| crystal | symmetry | system | theory | result | measured |
|---|---|---|---|---|---|
| SrCaSbI | R3m | - | r2SCAN | wavenumber of the lowest-lying optical phonon at the Brillouin zone centre (negative if imaginary) 49.48 cm^-1; mean κ_lat (T = 300 K) 0.854 W/m-K; phonon thermal conductivity κph in the plane normal to c at 300 K 0.942 W/m-K; phonon thermal conductivity along the c-axis at 300 K 0.678 W/m-K; average lattice thermal conductivity of the isotopically pure crystal at 300 K 0.859 W/m-K | - |
| HfV₃P₂ | I4mm | - | MACE-MPA-0 (machine-learned potential) | wavenumber of the lowest-lying optical phonon at the Brillouin zone centre (negative if imaginary) 114.1 cm^-1 | - |
| Ag₂MgHgF₆ | R-3 | - | PET-MAD-S 1.6 (machine-learned potential) | wavenumber of the lowest-lying optical phonon at the Brillouin zone centre (negative if imaginary) 38.75 cm^-1 | - |
| ε1-copper germanide | - | biaxial ε∥ = +2%, (010) plane | r2SCAN | wavenumber of the lowest-lying optical phonon at the Brillouin zone centre (negative if imaginary) 95.56 cm^-1 | - |
| Mg₄PtCuGe₂ | P-6m2 | - | PBEsol | wavenumber of the lowest-lying optical phonon at the Brillouin zone centre (negative if imaginary) 54.27 cm^-1 | - |
| MgAgAl₄ | C2/m | biaxial ε∥ = +0.8%, (001) plane | EAM (force field) | wavenumber of the lowest-lying optical phonon at the Brillouin zone centre (negative if imaginary) 73.13 cm^-1 | - |
| BeO | I4/m | +3% biaxial strain in the (001) plane | PBEsol | wavenumber of the lowest-lying optical phonon at the Brillouin zone centre (negative if imaginary) 251.4 cm^-1; mean κ_lat (T = 300 K) 74.10 W/m-K; phonon thermal conductivity κph in the plane normal to c at 300 K 60.67 W/m-K; phonon thermal conductivity along the c-axis at 300 K 101.0 W/m-K; average lattice thermal conductivity of the isotopically pure crystal at 300 K 74.28 W/m-K | unstrained BeO (P63mc): thermal conductivity = 220 W/(m K) (ceramic, 99.5% BeO), thermal conductivity = 272 W/(m K) (ceramic, 300 K, 2% porosity); unstrained BeO (bromellite, P63mc): thermal conductivity = 370 W/(m K) (in the basal plane) |
| SrHgSi | P63/mmc | - | HSE12s | wavenumber of the lowest-lying optical phonon at the Brillouin zone centre (negative if imaginary) 53.45 cm^-1 | - |